formula & space group & system & functional & remark & result \\
\hline
adsorbate-free Ta(110) surface & - & ordered monolayer of the phosphonic acid C4H11O3P (R-PO(OH)2 → RPO3H* + ½ H2, R = butyl) & BEEF-vdW on rev-vdW-DF2 geometries & this kind of calculation missed its lab check; at one density or more, a proton has passed between the heads, so the equation gives their average form & surface density that minimises the energy per adsorbed molecule (3.72, 4.35 and 5.21 compared) 4.35 molecules/nm² \\
native oxide of tungsten, modeled as amorphous WO$_{3}$ with 4.1 OH per nm² & - & tricarbonyl(trimethylenemethane)ruthenium adsorbed on a full inhibitor layer of (dimethylamino)trimethylsilane (bound by SiMe3(NMe2) + H* → SiC3H9* + C2H7N; 2.7 per nm²), 1.46 nm² periodic slab, gas held at 10 Pa & transition-state theory on r²SCAN+rVV10 & not checked against measurements; one patch of a glass that a learned potential made; with estimated vibrations & log10 of the equilibrium fractional coverage by the intact molecule at 250 °C, ignoring reactions -9.9 \\
gaseous ZnCl(OiPr) & - & name: chloro(isopropoxo)zinc & binary-encounter-Bethe (BEB) theory on Hartree-Fock orbitals with an ωB97M-V threshold & not checked against measurements & k$_{ion}$ (Maxwellian electrons, k$_{BT}$ = 2 eV) 2.2e-16 m³/s; k$_{ion}$ (Maxwellian electrons, k$_{BT}$ = 3 eV) 2.1e-15 m³/s; k$_{ion}$ (Maxwellian electrons, k$_{BT}$ = 5 eV) 1.6e-14 m³/s; k$_{ion}$ (Maxwellian electrons, k$_{BT}$ = 10 eV) 9.1e-14 m³/s \\
alpha-quartz silica & - & pair made of an O monovacancy and an Al-on-Si substitution, charge 0, spin 1/2, about C1 symmetry, nucleus: O with 1 Si at 1.60 Å and 1 Al at 1.69 Å, 3.93 Å from the atom with the most spin & PBEsol on HSE06 geometries & this charge is never the stable one & isotropic ¹⁷O hyperfine constant A$_{iso}$ -14.9 MHz; b(¹⁷O) in A∥ = a + 2b -2.38 MHz; eQV_zz/h at the ¹⁷O nucleus -3.78 MHz; local spin population from Voronoi analysis 0.019 electrons \\
gas-phase dissociative ionization e⁻ + InCl2(Me-amd) → InCl(Me-amd) + Cl⁺ + 2 e⁻ & - & Me-amd: N,N'-dimethylacetamidinato & ωB97M-V//ωB97X-D3(BJ) & not checked against measurements & 0 K thermochemical limit for the reaction 17.06 eV \\
cubic indium phosphide & F$\bar{4}$3m & Fe-on-In substitution, neutral charge state, spin magnetic moment 5 μ$_{B}$ & r²SCAN + T-matrix & not checked against measurements; leaves out scattering by the defect's spin or reorientation & resonance frequency for phonon scattering 2.9 THz \\
decomposition of surface-bound CHCC to surface-bound CH and C2 on silicon-terminated TaSi$_{2}$(10$\bar{1}$2) & - & - & r²SCAN+rVV10//rev-vdW-DF2 & not checked against measurements; the surface itself rearranges & reaction energy at infinite separation of the adsorbed species 0.45 eV \\
solid Sn(C12H28NP2Te2)2 (C12H28NP2Te2 has SMILES CC(C)P(=[Te])(N=P([Te-])(C(C)C)C(C)C)C(C)C) & - & molecular solid, C2/c, 4 f.u. per primitive cell & rev-vdW-DF2 & this method missed its lab check on differences between like compounds; this functional's sublimation energies depend on the pseudopotentials & E$_{sub}$ (no ZPE or thermal corrections) 226.5 kJ/mol; ΔH$_{sub}$(298 K) estimated as ΔE$_{static}$ − 2RT 221.6 kJ/mol; negative of the intermolecular contribution to the lattice energy (−U$_{inter}$) 256.6 kJ/mol; conformational energy change from the in-crystal to the relaxed gas-phase geometry -30.1 kJ/mol \\
antipolar Pbca HfO$_{2}$ (100) slab in vacuum (6 cation layers) & - & indexed with a = 10.0 Å, b = 5.2 Å, c = 5.0 Å, coverage of 2 HF per 26 Å² on each surface & PBEsol on r²SCAN+rVV10 geometries & not checked against measurements & surface formation energy (mean of both faces, relative to the crystal and free HF at 0 K) -0.83 J/m^2; energy measured from the monoclinic (P21/c) bulk and a reservoir of free HF at 0 K -184.8 meV per cation; energy of the uncleaved crystal above the bulk monoclinic phase (space group P21/c) 42.3 meV per cation; ΔE$_{ads}$ per HF vs. the bare slab (exothermic if negative) -2.280 eV \\
α-Al2O3 & R-3c & Mg on Al's site next to a vacancy of O, charge 0, spin 1/2, about C1 symmetry, nucleus: O with 4 Al at 1.87 to 1.98 Å, 3.26 Å from the atom with the most spin & HSE06 & - & integrated p spin density inside the atomic PAW sphere 0.024 electrons \\
the gas-phase dissociation Ir(NO)⁻ → Ir⁻ + NO & - & - & ωB97M-V//ωB97X-D3(BJ) & not checked against measurements; unsure, as CCSD(T) disagrees; includes a large, rough spin-orbit shift & E$_{diss}$ at 0 K 2.16 eV \\
gaseous Ta(OEt)2⁺ & - & singlet, cation of: diethoxotantalum & ωB97X-D3(BJ) & a ground state's spin is unsure & ZPE correction 3.860 eV \\
B27-titanium monoboride & - & r²SCAN geometry, b < c < a setting & HSE06 + Boltzmann transport with a constant mean free path & the same calculation in r2SCAN missed its lab check; so anisotropic that a polycrystal's value can lie far from the mean & apparent charge-carrier density from the modulus of the mean Hall constant at 295 K 8.02 ×10²² cm⁻³; Hall mobility at 295 K normalized to a 1 nm mean free path 0.726 cm²/(V s) \\
wurtzite-structure AlN with 16.7% of its cation sites occupied by In & - & (0001) layer under equibiaxial strain of +2%, one Al$_{40}$In$_{8}$N$_{48}$ special quasi-random cell, domain-wall-free polarity inversion through the h-BN-like layered structure & r²SCAN+rVV10 & not checked against measurements & polarisation switching barrier 367.4 meV per formula unit; energy of the switched state relative to the initial state, with the dopant sites unchanged 0.2 meV per formula unit; P$_{s}$ = ΔP/2 along the c axis 121.4 μC/cm² \\
beta-silicon nitride & - & interstitial Ag diffusion, path: the lowest for long-range travel along one line, charge 0 & PBEsol & the supercell may bias an open shell's anisotropy; not checked against measurements & ∂E$_{m}$/∂ε$_{biax}$ in the (001) plane, tensile strain positive -8 meV/%; dE_m/dε (uniaxial stress ∥ [100], tensile ε > 0) -2 meV/% \\
Ru(0001) (clean surface) & - & reaction Zr(NMe2)4 → Zr(NMe2)3* + NMe2* (Zr(NMe2)4 = tetrakis(dimethylamido)zirconium), 1.01 nm² periodic slab, gas held at 10 Pa & transition-state theory on optB88-vdW//r²SCAN+rVV10 & r2SCAN+rVV10 missed its lab check on sticking probabilities; crowded by its periodic images; with estimated vibrations & common logarithm of the forward reaction rate coefficient (per second, from the adsorbed state) at 250 °C 7.7 \\
antipolar Pbca Hf$_{0.5}$Zr$_{0.5}$O$_{2}$ (001) slab in vacuum (6 cation layers) & - & indexed on a 10.0 × 5.2 × 5.1 Å cell, Hf and Zr in alternate planes, in-plane lattice relaxed, with areas as cut, bare & one-shot HSE06 on r²SCAN+rVV10 orbitals and geometries & this method missed its lab check; the k-mesh can miss a band edge & mean bulk-based ionization potential (IP) of the top and bottom surfaces 8.06 eV \\
diamond cubic silicon & - & Os interstitial, charge -1, spin 1/2, about D2d symmetry, nucleus: Si with 4 Si at 2.30 to 2.39 Å and 1 Os at 2.46 Å, 2.46 Å from the atom with the most spin, mean of 4 alike & HSE06 & the isotropic part lacks core polarization & ²⁹Si HFC A$_{xx}$ (principal value of smallest magnitude) -1.38 MHz; ²⁹Si A-tensor principal component of second-largest magnitude -3.08 MHz; largest-magnitude principal component of A(²⁹Si) -31.6 MHz \\
180° DW on (10$\bar{1}$0) in wurtzite-type BeO & - & zigzag IDB*, +2% biaxial strain in the c-plane & r²SCAN+rVV10 & this method missed its lab check & wall-normal expansion 3 pm \\
N at the coherent Cu(111)/bilayer h-BN interface & - & areal solute density 1/0.66 nm⁻², commensurate 1:1 surface cells, θ = 0°, ε(BN) = 0.7%, 0.7% & RPBE+D4 & not checked against measurements; an idealized interface, with no sites tried inside the BN & solute trapping energy at the most stable trap site relative to an interstitial site in bulk Cu, negative if trapped -1.17 eV \\
reaction TiCp2* → Ti(cyclo[CCHCHCHCH])(Cp)* + H* on N/Ti-terminated TiN(100) & - & - & RPBE//rev-vdW-DF2 & - & forward activation barrier from the adsorbed reactant 0.68 eV \\
CH$_{3}$CF⁻ + H dissociation channel of electron attachment to an isolated CH$_{3}$CHF molecule & - & parent molecule: 1-fluoroethyl radical & ωB97M-V//ωB97X-D3(BJ) & not checked against measurements & 0 K thermochemical limit for the reaction 3.47 eV \\
excess chlorine atom in a-Ti$_{37}$Al$_{27}$C$_{36}$ & - & mean across supercells & r2SCAN & not checked against measurements; a learned potential made the glass & zero-point correction to the activation energy of permeation (from Cl2 gas) 0.02 eV \\
t-phase ZrO$_{2}$ (P42/nmc) with 6.25% Mn (cation-site basis) and 3.12% compensating O vacancies (O-site basis) & - & zero pressure, one Zr$_{30}$Mn$_{2}$O$_{62}$ SQS & HSE06 & not checked against measurements & calculated band gap E$_{g}$ (counting any defect levels) 4.13 eV \\